Crystal & System & Functional & Remark & Result \\
\hline
α-cristobalite SiO2(101) slab with single (Q3) silanols at a coverage of 4.9 nm⁻² & C atom (in C7H9O3Ru; bonded to 2 H and 2 C) of the adsorbed product of the step O-Ru(EtCp)* + O3 → O-Ru(EtCpO3)* (earlier: Ru(EtCp)(dmpd) binds at O-H and loses dmpd as Hdmpd; dmpd = 2,4-dimethylpentadienyl), at a coverage of 0.61/nm² & PBEsol ΔSCF on r²SCAN+rVV10 geometries & not checked against measurements; the product may have lower forms & core-level C 1s binding-energy shift (relative to C bonded to 2 H and 2 C in gaseous Ru(EtCp)(dmpd)) -0.20 eV \\
amorphous In-Ga oxide (In:Ga = 1:2) & In atom (bonded to 5 O; 3.95 Å from the defect) at an O vacancy (charge +2; the missing O was bonded to 2 In and 2 Ga; nearest metals In at 2.0 Å, Ga at 2.3 Å, Ga at 2.4 Å, In at 2.5 Å and In at 3.5 Å) & LAK on r²SCAN geometries & such values missed their lab check, which had only other elements; a learned potential made the glass & ¹¹⁵In nuclear quadrupole coupling constant (C_Q) 253 MHz \\
amorphous Ga-Zn-O with Ga:Zn = 1:5 & O vacancy holding one H (charge 0; as H on metal; the missing O was bonded to 1 Ga and 2 Zn; nearest metals Zn at 1.6 Å, Ga at 1.9 Å, Zn at 1.9 Å, Zn at 3.1 Å and Zn at 3.5 Å) & LAK on r²SCAN geometries & not checked against measurements; a learned potential made the glass; it may ionize in a larger cell; this form is never the stable one in HSE06 & second-moment width √M2 of the full In, Ga and H ESR hyperfine envelope 87.1 mT; standard deviation of the full EPR spectrum due to In, Ga and H hyperfine splittings excluding the largest-contributing nucleus 3.9 mT; spin PR (fraction of the ~150-atom supercell) 0.040 \\
amorphous In-Zn-O with In:Zn = 1:1 & H atom (of a hydroxyl; nearest O at 0.980 and 1.84 Å; its O has Zn at 2.03 Å (which has 4 O), In at 2.22 Å (6 O), In at 2.41 Å (5 O)) at interstitial H (charge +1; as a hydroxyl; nearest metals In at 2.4 Å, Zn at 2.4 Å, In at 2.7 Å, Zn at 2.7 Å and In at 2.7 Å) & r²SCAN & such values missed their lab check, which had only other elements; a learned potential made the glass & C_Q(²H) 0.252 MHz; asymmetry parameter of the nuclear quadrupole interaction 0.04 \\
wurtzite GaN & arsenic atom occupying a nitrogen lattice site complexed with a cadmium atom occupying a gallium lattice site, charge 0, spin 1/2, about Cs symmetry, nucleus: N with 4 Ga at 1.94 to 1.96 Å, 3.2 Å from the atom with the most spin, mean of 2 alike & HSE & - & l = 1 component of the spin population in the atom's PAW sphere 0.032 electrons \\
glassy Ga2O3 & Ga atom (bonded to 6 O at 1.87 to 2.07 Å), pristine, quenched model 6 & r²SCAN & such values missed their lab check; a learned potential made the glass & NQCC C_Q for Ga-71 -11.4 MHz; asymmetry parameter of the nuclear quadrupole interaction 0.29 \\
hydroxylated (0001) surface of α-Al2O3 at a bridging OH coverage of 15.3 nm⁻² & band of the antisymmetric Hf-O stretch of O bonded to two Al and Hf (mixed with the skeletal bend at Al bonded to six O; the higher in wavenumber of 2 such; one mode per cell) at the reacting site after the step O-H* + (O)2HfCl2* → (O)3HfCl* + HCl (earlier: HfCl4 binds at O-H and loses Cl as HCl, then the grafted group loses Cl as HCl to another O-H), supercell cross-section 1.4 nm² & GGA-PBEsol & not checked against measurements; the product may have lower forms; less sure, as it couples to atoms that were held; rough, from few k-points & in-plane infrared intensity Ix + Iy per cell 970 km/mol \\
glassy InGaZnO4 & O atom (of those within 4 Å) whose 1s level changes most at an O vacancy (charge +2) & LAK ΔSCF on r²SCAN geometries & not checked against measurements; a learned potential made the glass; without the cell's charged background, about 0.2 eV higher per unit of positive charge; some sites include a lasting rearrangement of the glass & O 1s ⟨ΔEb⟩ over 71 sites (zero at the mean O binding energy of the film without defects) 0.37 eV; O 1s binding energy minus its mean over O atoms in the defect-free film, lowest of 71 sites -0.64 eV; maximum ΔEB(O 1s) over 71 sites, referenced to the mean for O in the defect-free film 1.27 eV; ΔBE(O 1s) vs. the defect-free film's O mean, avg. of the 5 sites bonded to 2 In + 1 Ga 0.16 eV \\
monoclinic HfO2 & calcium atom occupying a hafnium lattice site complexed with a tantalum atom occupying a hafnium lattice site, ground-state configuration in each charge state & r²SCAN & not checked against measurements & V_rel (q = -2, EF = VBM) 7.8 Å³; relaxation volume (charge state -2, electron reservoir at the CBM) 6.0 Å³ \\
bare m-ZrO2(001) surface & Cl atom (in ClMoO2; bonded to Mo) of reacted MoO2Cl2 (split into ClMoO2 (on O and Zr) and Cl (on Zr)), at a coverage of 0.93/nm² & HSE06 ΔSCF on r²SCAN+rVV10 geometries & its lab check passed, but had no case like this; the surface is metastable, as it has a lower form; other products may be lower & EB(Cl 2p3/2) (adsorbate-free surface E_vac = 0, calibrated to one experimental line) 204.91 eV \\
amorphous phase of In-Ga-Zn-O with 2:1:2 cation stoichiometry & O atom (bonded to 1 In, 1 Ga and 2 Zn; 3.94 Å from the defect) at interstitial H (charge -1; as a hydroxyl; nearest metals Zn at 2.5 Å, In at 2.7 Å, In at 2.8 Å, In at 3.0 Å and Zn at 3.1 Å) & HSE06 on r²SCAN geometries & such values missed their lab check; a learned potential made the glass; metals trap two of the electrons, and in HSE06 such forms are almost never as stable as charge +1; includes a lasting rearrangement of the glass & ¹⁷O C_Q 1.64 MHz \\
Ti/Pd(111) (single adatom) & - & transition-state theory on PBEsol & the same calculation in r2SCAN+rVV10 missed its lab check on barriers & adatom hop rate per path along the easy diffusion direction at 25 °C 3.8e+09 s⁻¹; adatom hop rate per path along the easy diffusion direction at 100 °C 1.5e+10 s⁻¹; adatom hop rate per path along the easy diffusion direction at 250 °C 7.5e+10 s⁻¹; adatom hop rate per path along the easy diffusion direction at 400 °C 1.8e+11 s⁻¹ \\